DFT results

| formula | system | theory | remark | result |
|---|---|---|---|---|
| polar o-Hf$_{0.5}$Zr$_{0.5}$O$_2$ co-doped on the cation sublattice with Lu (12.5%) and Nb (12.5%) | stress-free, one quasi-random Hf12Zr12Lu4Nb4O64 cell | r2SCAN+rVV10 | - | average low-frequency dielectric constant at constant strain 24.5; static dielectric constant along the long a axis at fixed strain 21.5; static dielectric constant along b at fixed strain 26.7; κ along the polar axis c (static, fixed strain) 25.5 |
| monoclinic (P21/c) Hf0.5Zr0.5O2 with Gd on 12.5% of the cation sites, Ce on 6.25% of the cation sites and compensating vacancies on 3.12% of the O sites | stress-free, one quasi-random Hf13Zr13Gd4Ce2O62 cell | DFT-HSE06 | - | average low-frequency dielectric constant at constant strain 19.2; smallest principal component of the clamped static dielectric tensor 17.2; ε$_2$^S (static, ε$_1$^S ≤ ε$_2$^S ≤ ε$_3$^S, principal values) 19.5; highest principal static relative permittivity at constant strain 20.9 |
| t-Hf$_{0.5}$Zr$_{0.5}$O$_2$:Al (P42/nmc) with 6.25% Al on the cation sublattice and 1.56% charge-compensating V_O on the O sublattice | clamped to the polar phase's (001) plane at 0% biaxial strain, in its own lowest orientation, one quasi-random Hf15Zr15Al2O63 cell | r2SCAN+rVV10 | this method missed its lab check; the tetragonal cell is distorted, and is tetragonal only on average; functionals disagree widely; the atoms moved further after the cell was relaxed, which leaves some stress | average low-frequency dielectric constant at constant strain 41.8; out-of-plane static dielectric constant (constant strain, c axis in plane) 49.9; smallest principal component of the clamped static dielectric tensor 18.4; ε$_2$^S (static, ε$_1$^S ≤ ε$_2$^S ≤ ε$_3$^S, principal values) 44.5; highest principal static relative permittivity at constant strain 62.5 |
| monoclinic (P21/c) HfO2 with Al on 12.5% of the cation sites and compensating vacancies on 3.12% of the O sites | stress-free, one quasi-random Hf28Al4O62 cell | DFT-HSE06 | - | average low-frequency dielectric constant at constant strain 17.3; smallest principal component of the clamped static dielectric tensor 14.3; ε$_2$^S (static, ε$_1$^S ≤ ε$_2$^S ≤ ε$_3$^S, principal values) 18.5; highest principal static relative permittivity at constant strain 19.2 |